Calculated properties

We ran GGA-PBEsol on the (11-20) surface plane of Ga3Al2N2As3 [R3m] (5.5 Å thick film) and found that its mean distance to the nearest neighbour is 2.160 Å, its distance between the film's outermost nuclei is 4.663 Å and its shortest distance between two atoms is 1.854 Å.
When Mg-site Cd (Cd_{Mg}) in Mg3Pd2Ag3 [P-62m] (1 out of 9) is calculated with SevenNet-l3i5 (machine-learned potential), the substitution energy is 0.50 eV.
When Y2Pd4Sn [R-3m] is calculated with PET-OMat-S (machine-learned potential), the shear modulus (Hill average) is 25.07 GPa, the Young's modulus (Hill average) is 68.91 GPa, the elastic constant C11 is 154.7 GPa, the elastic constant C12 is 107.4 GPa, the elastic constant C13 is 69.51 GPa and the elastic constant C33 is 88.53 GPa.
When V5Cr4Ni [P4/mmm] is calculated with r²SCAN, the calculated band gap is 0.00 eV.
We ran GGA-PBEsol on the (010) surface of ZrPd2Si2 [Cmc21] (5.6 Å film) and found that its surface energy is 2.06 J/m2.
When a (0001)-oriented film of Pt2Cu (roughly 13 Å in thickness, outermost Pt sites occupied by Au) is calculated with GGA-PBEsol, the mean distance to the nearest neighbour is 2.647 Å, the height between the outermost atoms is 11.07 Å and the distance from a replaced site to the nearest atom of the rest of the film is 2.699 Å.
When a neutral Ga interstitial in Y2Pt3PdGa2 [P3m1] (32-atom cell) is calculated with DFT-LDA, the density of states within about 0.4 eV of the Fermi level is 0.453 states/eV per atom.
When HfSeTe [P3m1] is calculated with DFT-LDA, the density of states within about 0.4 eV of the Fermi level is 0.234 states/eV per atom.
When N-site As (As_{N}) in Hf2InN [R-3m] (1 out of 7) is calculated with HSE, the density of states within about 0.4 eV of the Fermi level is 0.315 states/eV per atom.
When the (010) surface plane of AuAsTe [Cm] (8.0 Å thick film) is calculated with HSE03+SOC, the work function is 4.58 eV.
We ran BEEF-vdW on a neutral Ti vacancy (V_{Ti}) in a sheet of ZrTi2Sn2Se10 (supercell of 30 atoms) and found that its largest spin moment on one atom is 0.241 μB.
When a neutral Ba vacancy (V_{Ba}) (13-fold site) in Ba4Ni [Fdd2] (supercell of 30 atoms) is calculated with r²SCAN, the density of states within about 0.4 eV of the Fermi level is 0.971 states/eV per atom.
When a (001)-oriented film of KNaZnSe2 (roughly 8 angstroms thick, using the ordered phase's crystallographic axes) is calculated with GGA-PBEsol, the ionization potential is 4.64 eV.
When the neutral Mg self-interstitial (Mg_{i}) in MgSc2RuC [P4/mmm] (supercell of 30 atoms) is calculated with GGA-PBEsol, the density of states within about 0.4 eV of the Fermi level is 0.485 states/eV per atom.
We ran PBEsol+DMFT on the (100) surface plane of SmRuGe [P4/nmm] (6.4 Å thick film) and found that its largest lasting moment of a d shell in the paramagnet is 0.155 μB, its largest instantaneous moment of a d shell is 1.491 μB and its mass enhancement of the quasiparticles is 1.096.
When a (11-20)-oriented film of Y2PtTe (≈10-Å-thick layer with the outermost Pt substituted by Pd, indices in the ordered crystal's lattice basis) is calculated with GGA-PBEsol, the density of states within about 0.2 eV of the Fermi level is 0.575 states/eV per atom.